Calculated properties

Calculations on InAlPSb [#115] with TASK yield a mean electron effective mass of 0.15 electron masses.
With HSE06, we obtain for Cd₂Mg₆S₅Te₃ [#156] (+1% biaxial strain in the (0001) plane, other dimensions held) a mean electron effective mass of 0.27 electron masses.
With LDA, we obtain for Rb₃NbO₄ [#121] a mean electron effective mass of 0.55 electron masses.
Calculations on Cs2GeClBr3 [Immm] (-3% biaxial strain in the (001) plane) with vdW-DF-C09 yield a mean electron effective mass of 0.16 electron masses.
Calculations on C₈H₉BrN₂O₃ [#2] with LDA yield a mean electron effective mass of 4.08 electron masses.
With GGA-PBEsol, we obtain for a 2D sheet of WSeTe (remark: doubtful) a mean electron effective mass of 0.52 electron masses.
Calculations on Nb3TeBr7 [P3m1] with LDA (remark: doubtful) yield a mean electron effective mass of 1.69 electron masses.
Calculations on Mo2W2S7Te [P3m1] (+1.6% uniaxial strain along [11-20]) with rev-vdW-DF2 (remark: doubtful: the gap is so narrow that the bands may be inverted) yield a mean electron effective mass of 0.44 electron masses.
With mBEEF, we obtain for C₂H₆Mg [#14] a mean electron effective mass of 0.49 electron masses.
With r²SCAN, we obtain for Rb4BeAsP [P1] a mean electron effective mass of 0.30 electron masses.
Calculations on In2Ga2P3As [Pm] (+1.5% biaxial strain in the (001) plane, other dimensions held) with r²SCAN yield a mean electron effective mass of 0.07 electron masses.
Calculations on InAl₅P₂As₄ [#8] with r2SCAN-L (remark: doubtful) yield a mean electron effective mass of 0.35 electron masses.